Crystal & Case & Theory & Remark & Result \\
\hline
fluorinated α-Al2O3(0001) with 10.2×10¹⁴ F/cm² & ligand transfer F* + AlH(CH3)2 → H* + AlF(CH3)2, which hands H to a top Al atom (originally bonded to 2 O and 2 F), 1.37 nm² cell & transition-state theory on r²SCAN+rVV10 & this method missed its lab check on barriers; a higher saddle may lie on the way; a lower path may exist; the products lie above the transition state; the saddle may be that of another motion; the starting site has a lower form & log10 of the rate constant of crossing the barrier in s⁻¹ (from the adsorbed state, 150 °C) 9.5; log10 of the rate constant of crossing the barrier in s⁻¹ (from the adsorbed state, 250 °C) 10.0; log10 of the rate constant of crossing the barrier in s⁻¹ (from the adsorbed state, 350 °C) 10.3 \\
a single W adatom at a close-packed step of Ir(100) & - & transition-state theory on PBEsol with r²SCAN+rVV10's prefactor & the same calculation in r2SCAN+rVV10 missed its lab check on barriers; the adatom is metastable, as it's lower once it enters or rearranges the surface & rate per path of hopping on the terrace (25 °C) 5.3e-17 s⁻¹; rate per path of hopping on the terrace (100 °C) 3.1e-11 s⁻¹; rate per path of hopping on the terrace (250 °C) 0.00011 s⁻¹; rate per path of hopping on the terrace (400 °C) 0.49 s⁻¹ \\